amorphous SiO2 with 4.1 OH per nm², reaction O-H* + HfCp2Cl2 → O-Hf(C5H5)2Cl* + HCl (HfCp2Cl2 = dichlorobis(cyclopentadienyl)hafnium) at a full inhibitor layer of (dimethylamino)trimethylsilane (bound by SiMe3(NMe2) + H* → SiC3H9* + C2H7N; 2.8 per nm²), less one molecule per cell,, 1.45 nm² cell, gas at 10 Pa by transition-state theory on rev-vdW-DF2//r²SCAN+rVV10 (remark: not checked against measurements; one patch of a glass that a learned potential made; the slab has a lower form; with estimated vibrations) => E_a(from adsorbed state, 250 °C) in the Arrhenius rate law 1.43 eV, log10 k_fwd (k_fwd in s⁻¹, adsorbed reactant) at 250 °C -2.1, log10 of the back-reaction rate constant in s⁻¹ at 250 °C 12.1, log10 of the reaction probability at 250 °C -13.5